First-principles data

Q: What does HSE06 hybrid DFT give for the (010) facet of monoclinic Cs$_{2}$WO$_{2}$F$_{4}$ (C2/m, No. 12) (9.2 Å film)?
A: The ionisation energy is 6.9 eV.

Task: estimate the DFT (PBEsol) result for the (100) facet of tetragonal Fe$_{2}$ZnAl intermetallic (I$\bar{4}$m2, No. 119) (3.6 Å film).
Answer: near-Fermi-level density of states (DOS, window half-width ≈ 0.2 eV) 0.597 states/eV per atom and highest spin magnetic moment among all atomic sites 1.581 μB

Q: What does r2SCAN+D3(BJ) give for a neutral Pd-on-Cu antisite defect (Pd$_{Cu}$) (site 6 of 7) in orthorhombic Pd$_{3}$Cu$_{13}$ intermetallic (Amm2, No. 38) (32-atom cell)?
A: The near-Fermi-level density of states (DOS, window half-width ≈ 0.4 eV) is 0.305 states/eV per atom.

Q: What does mBEEF give for a neutral Nb antisite on the In site (Nb(In)) in InNb4SiC2 (No. 187) (32 atoms per supercell, pure elements as reference) (remark: doubtful: it includes the strain energy of another functional's geometry)?
A: The formation energy is 0.8 eV.

Task: estimate the r2SCAN+SOC result for tetragonal W$_{2}$MoAl intermetallic (P4$_{2}$/mmc, No. 131).
Answer: near-Fermi-level density of states (DOS, window half-width ≈ 0.4 eV) 0.396 states/eV per atom

Task: estimate the HSE06 hybrid DFT result for Lu2AlNbO7 (Cm).
Answer: a-axis lattice constant 6.644 angstrom, b-axis lattice constant 9.215 angstrom and lattice parameter c 5.199 angstrom

Task: estimate the HSE06 hybrid DFT result for the neutral O interstitial (O$_{i}$) in monoclinic WCu$_{4}$ intermetallic (Pm, No. 6) (30-atom cell).
Answer: near-Fermi-level density of states (DOS, window half-width ≈ 0.4 eV) 0.350 states/eV per atom

Q: What does HISS give for 1T-VS2 (P-3m1)?
A: The highest spin magnetic moment among all atomic sites is 1.214 μB.

Task: estimate the HSE06 hybrid DFT result for the (11-20) surface of KNaTeBr6 (P312) (14.7 Å film).
Answer: theoretical smallest valence-to-conduction band gap at the same k-point 2.115 eV

Q: What does HSE06 hybrid DFT give for a neutral O vacancy (V$_{O}$) (site 2 of 3) in orthorhombic Cs$_{3}$ReO$_{5}$ (cesium rhenium oxide) (Cmcm, No. 63) (36-atom cell, from the pure elements) (remark: doubtful)?
A: The formation energy is 2.9 eV.

Task: estimate the DFT-LDA result for the (11$\bar{2}$0) facet of trigonal CsHgBiF$_{6}$ (cesium mercury bismuth fluoride) (P312, No. 149) (9.4 Å film).
Answer: ionisation energy 6.5 eV

Q: What does EAM (force field) give for tetragonal PdAuAgCu intermetallic (P4mm, No. 99) (remark: doubtful: it relaxed to a cell whose proportions differ from the given one's by over 8%; without LO-TO splitting)?
A: The top zone-centre optical mode is 206 cm⁻¹.

Task: estimate the r2SCAN meta-GGA result for Sb substituting for Co (Sb$_{Co}$) in trigonal Co$_{2}$AlSi$_{2}$ (cobalt aluminum silicide) (P$\bar{3}$m1, No. 164) (1 in 12).
Answer: energy of substitution 5.2 eV

Q: What does rVV10 give for monoclinic Pb$_{4}$O$_{2}$SBr$_{2}$ (C2/m, No. 12)?
A: The effective mass of electrons is 0.25 m₀.

Q: What does r2SCAN meta-GGA give for rhombohedral ZnNbF$_{6}$ (zinc niobium fluoride) (R$\bar{3}$, No. 148) (remark: doubtful: the average over energy may be far from the value at the Fermi level itself, and can even change the other way)?
A: The near-Fermi-level density of states (DOS, window half-width ≈ 0.4 eV) is 0.975 states/eV per atom.

Q: What does PET-OMat-S (machine-learned potential) give for Ni substituting for In (Ni$_{In}$) (3-fold site) in rhombohedral In$_{3}$Se$_{4}$ (indium selenide) (R$\bar{3}$m, No. 166) (1 in 12) (remark: doubtful: it includes the strain energy of another functional's geometry)?
A: The energy of substitution is 1.2 eV.

Task: estimate the r2SCAN meta-GGA result for TiV2Ir (F-43m).
Answer: average volume per atom 14 Å3/atom

Task: estimate the DFT (PBEsol) result for the (110) facet of monoclinic Pt$_{2}$Ni$_{3}$B$_{2}$ (platinum nickel boride) (C2/m, No. 12) (8.4 Å film).
Answer: surface energy σ 2.7 J m-2

Q: What does DFT (PBEsol) give for the (10-10) surface of Ti2V4W3 (P-3m1) (11.3 Å film)?
A: The surface energy σ is 3.1 J m-2.

Q: What does vdW-DF-C09 give for the (010) facet of monoclinic MgPd$_{3}$P (magnesium palladium phosphide) (P2$_{1}$/m, No. 11) (5.9 Å film)?
A: The near-Fermi-level density of states (DOS, window half-width ≈ 0.2 eV) is 0.429 states/eV per atom.

Task: estimate the DFT (PBEsol) result for the (110) facet of tetragonal VMo$_{4}$Ir$_{5}$ intermetallic (P4/mmm, No. 123) (5.8 Å film).
Answer: surface energy σ 3.5 J m-2

Task: estimate the SOGGA11-X result for Na substituting for Mg in MgVO2 (I41/amd) (1 in 8).
Answer: net spin magnetization integrated over the cell 1 μB and highest spin magnetic moment among all atomic sites 2.635 μB

Task: estimate the r2SCAN meta-GGA result for Li substituting for Pd (Li$_{Pd}$) (next to 4 La and 8 Pd) in tetragonal LaPd$_{6}$Bi intermetallic (P4/mmm, No. 123) (1 in 24).
Answer: near-Fermi-level density of states (DOS, window half-width ≈ 0.4 eV) 0.353 states/eV per atom

Q: What does HSE06 hybrid DFT give for the (010) facet of monoclinic PbSnSTe (P2$_{1}$/m, No. 11) (8.6 Å film)?
A: The theoretical smallest valence-to-conduction band gap at the same k-point is 1.689 eV.